Simulation summary

## Zn₆Mo in No. 225
HSE06 results
remark: doubtful: it includes the strain energy of another functional's geometry
E_f: -0.02 eV per atom

## AlRu₅ in No. 189
HSE06 results
remark: doubtful: it includes the strain energy of another functional's geometry
E_f: -0.05 eV per atom

## ZnLaSbN in No. 160
HSEsol+SOC results
near-Fermi-level density of states (DOS, window half-width ≈ 0.2 eV): 0.289 states/eV per atom
⟨vF⟩: 6.838 10⁵ m/s

## L10 iron platinum, +2% uniaxial strain along [100]
HSE12s results
lowest optical phonon frequency at Γ (imaginary shown as negative): 162.2 cm^-1

## Al₂ZnHf in No. 123
LDA results
atomic volume: 15.8 Å3/atom

## GaCa₃O in No. 221, +0.8% biaxial strain in the (001) plane
MACE-MPA-0 (machine-learned potential) results
remark: without LO-TO splitting
highest phonon wavenumber at q = 0 (without LO–TO splitting): 279 cm^-1

## K3SbTe4 in I-43m
mBJ results
conduction-band effective mass: 0.53 m0

## Al₃Ga₂P₃As₂ in No. 160, -1% biaxial strain in the (0001) plane
HSE06 results
calculated energy band gap: 1.82 eV

## antiperovskite InSc₃N in No. 221, -3% uniaxial strain along [111]
HSE06 results
near-Fermi-level density of states (DOS, window half-width ≈ 0.2 eV): 0.391 states/eV per atom
total energy per atom referenced to zero strain: 11.65 meV/atom
tension-positive uniaxial stress: -7.176 GPa

## Pt₂BaAs in No. 122, -3% uniaxial strain along [110], other dimensions held
PBEsol results
near-Fermi-level density of states (DOS, window half-width ≈ 0.2 eV): 0.312 states/eV per atom
tension-positive uniaxial stress: -2.759 GPa

## RhBaGeSi₂ in No. 107
PBEsol results
near-Fermi-level density of states (DOS, window half-width ≈ 0.2 eV): 0.391 states/eV per atom
shear modulus (VRH average): 48.34 GPa
Hill-averaged Young's modulus: 124.2 GPa
elastic constant C11: 150.2 GPa
elastic constant C12: 68.73 GPa
elastic constant C13: 68.39 GPa

## PtSnS₄ in No. 164
AK13 results
calculated energy band gap: 1.53 eV

## lead tetrafluoride in No. 139, +1% biaxial strain in the (001) plane
PET-OMat-S+D3(BJ) (machine-learned potential) results
total energy per atom referenced to zero strain: 1.931 meV/atom
average of the two in-plane principal stresses (tension taken as positive): 1.966 GPa

## SnCuSr in No. 194
r²SCAN results
ab-plane electron-phonon resistivity at 300 K: 22.41 μΩ·cm
phonon-limited electrical resistivity ρc at 300 K: 402.0 μΩ·cm
electron-phonon coupling strength λ: 0.529
electron mean free path at 300 K: 6.113 nm

## calcium tungstate in No. 88
GLLB-SC results
calculated Eg^dir: 6.702 eV

## Al₂In₃P₃Sb₂ in No. 160
HISS results
calculated energy band gap: 0.56 eV

## IrSiGe in No. 31
HSE12s results
atomic volume: 16.0 Å3/atom

## H₂InBr₅ in No. 1
r²SCAN+rVV10 results
calculated energy band gap: 3.23 eV

## Mg₂AsPSe₆ in No. 146
mBEEF results
conduction-band effective mass: 0.65 m0

## PtPd2Cd in P4/mmm, on the lattice of PtPd2In
vdW-DF3-opt2 results
near-Fermi-level density of states (DOS, window half-width ≈ 0.2 eV): 0.926 states/eV per atom
⟨vF⟩: 3.465 10⁵ m/s

## Al₅P₄As in No. 160, on the lattice of Ga5P4As
LDA results
calculated energy band gap: 1.18 eV

## Ca2Rh in I4/mcm
r²SCAN results
atomic volume: 25.7 Å3/atom

## SrAsH in No. 11
PBEsol results
transverse elastic wave velocity in the polycrystal: 2.293 km/s
ΘD (elastic): 272.8 K

## NiFeHfSi₂ in No. 119
r²SCAN+SOC results
atomic volume: 13.3 Å3/atom

## InK₃P₂ in No. 72
r²SCAN results
remark: doubtful
static relative permittivity: 12.4

## ScSbO₄ in No. 65
HSE06 results
remark: doubtful: it includes the strain energy of another functional's geometry
E_f: -2.46 eV per atom

## BaSb₂Te₄ in No. 166
r²SCAN+rVV10 results
calculated energy band gap: 0.50 eV

## BaCdIn3 in I-4m2, -1% uniaxial strain along [100]
PET-MAD-S 1.6 (machine-learned potential) results
lowest optical phonon frequency at Γ (imaginary shown as negative): 31.39 cm^-1

## Mg₃SSe₂ in No. 71
SOGGA11 results
calculated Eg^dir: 2.296 eV

## TiPtCuAl in F-43m, on the lattice of TiNiCuAl
MS-B86bl results
near-Fermi-level density of states (DOS, window half-width ≈ 0.2 eV): 0.337 states/eV per atom
⟨vF⟩: 2.682 10⁵ m/s

## SnAlAgSc in No. 47
r²SCAN results
lowest optical phonon frequency at Γ (imaginary shown as negative): 67.41 cm^-1
electron-phonon coupling strength λ: 0.269
electron mean free path at 300 K: 13.88 nm

## Zn₅STe₄ in No. 160
r²SCAN0 results
calculated energy band gap: 2.36 eV